Calculations on Cd2PH in P-6m2 (under 6 GPa pressure) with LDA yield a DOS within ~0.2 eV of E_F of 0.106 states/eV per atom.

With PBE, we obtain for CdHgS2 in R3m a ρ of 5.896 g cm⁻³, an average nearest-neighbor distance of 2.579 angstrom, a lattice parameter a of 4.223 angstrom, a c-axis length of 20.63 angstrom and an average distance from the S site to its 4 nearest neighbors of 2.584 angstrom.